Computed values

crystal & space group & system & functional & remark & result \\
\hline
RhSi & Pnma & phosphorus in an interstitial position, competing low-energy geometry, P_Si plus the kicked-out Si in an off-lattice position, P coordination: 6 Rh + 2 Si, d(P–nearest ideal Si site) = 0.07 Å & r2SCAN+rVV10 on rescaled r2SCAN geometries & not checked against measurements; the lowest interstitial has a host atom off its site, which may take a high barrier to reach & energy above the r2SCAN ground-state configuration (P coordinated by 6 Rh and 2 Si, host Si displaced from its lattice position, ZPE not included) 0.01 eV \\
TiC & Fm-3m & interstitial Ar, another low site, Ar takes a site of C and pushes that atom out, Ar next to 6 Ti and 13 C, host C displaced off the lattice sites, 0.06 Å from the nearest ideal C site & PBEsol on rescaled r2SCAN geometries & not checked against measurements; the lowest interstitial has a host atom off its site, which may take a high barrier to reach & energy above the r2SCAN ground-state configuration (Ar coordinated by 6 Ti and 4 C, host C displaced from its lattice position, ZPE not included) 0.33 eV \\
Pd & Fm$\bar{3}$m & argon in an interstitial position, secondary low-energy Ar kick-out site at Pd, 13-fold Pd coordination, off-site Pd relaxation, 0.06 Å from nearest ideal Pd site & r2SCAN+rVV10 on rescaled r2SCAN geometries & not checked against measurements; run without spin, though r2SCAN would give the crystal moments; the small cell strains the interstitial, raising its energy & E − E$_{min}$, E$_{min}$ being r2SCAN's most stable Ar site (13 Pd neighbours, host Pd off its ideal sites), without zero-point correction 0.07 eV \\
Ni$_2$Si & Pnma & argon in an interstitial position, another low site, Ar takes a site of Si and pushes that atom out, Ar next to 10 Ni and 1 Si, host Si/Ni displaced off the lattice sites, 0.21 Å from the nearest ideal Si site & RPBE on rescaled r2SCAN geometries & not checked against measurements; the whole cell distorts with the interstitial, so it may depend much on the cell's size; the small cell strains the interstitial, raising its energy & energy relative to the lowest-energy r2SCAN site, with Ar beside 9 Ni and 1 Si neighbors and host Si/Ni displaced from lattice sites, ZPE excluded 0.03 eV \\
CoSi & P2$_1$3 & sulfur in an interstitial position, a further low-energy defect structure, host Co shifted out of lattice positions, 3 Co and 2 Si around the S atom, which lies 0.85 Å from the closest ideal Co site & RPBE on rescaled r2SCAN geometries & not checked against measurements; the small cell strains the interstitial, raising its energy & energy above the r2SCAN ground-state configuration (S coordinated by 3 Co and 2 Si, host Si displaced from its lattice position, ZPE not included) 0.15 eV \\
RuO$_2$ & P4$_2$/mnm & fluorine in an interstitial position, other low-energy configuration (not the ground-state site), F next to 2 Ru and 4 O, O host atoms pushed off lattice sites, d = 1.19 Å to nearest ideal O site & r2SCAN+rVV10 on rescaled r2SCAN geometries & not checked against measurements; run without spin, though r2SCAN would give the crystal moments & energy above the r2SCAN ground-state configuration (F coordinated by 3 Ru and 4 O, host O displaced from its lattice position, ZPE not included) 0.07 eV \\
AuAl$_2$ & Fm$\bar{3}$m & boron in an interstitial position, other low-energy B position, 1 Au + 4 Al coordination, distance to nearest ideal Au site 1.40 Å & r2SCAN+rVV10 on rescaled r2SCAN geometries & not checked against measurements; the lowest interstitial has a host atom off its site, which may take a high barrier to reach & energy relative to r2SCAN's most stable site (B next to 8 Al, host Au displaced off the lattice sites), without zero-point energy 0.26 eV \\